crystal, system, method, remark, molecular adsorption energy (negative if bound) [eV]
"W(110), with half a layer of O in threefold hollows (2×1)", "MoCl5 adsorbed on a full inhibitor layer of (dimethylamino)trimethylsilane (bound by SiMe3(NMe2) → SiC3H9* + C2H6N*; 1.2 per nm²), less one molecule per cell,, 1.70 nm² cell", rev-vdW-DF2//r2SCAN+rVV10, not checked against measurements, -3.11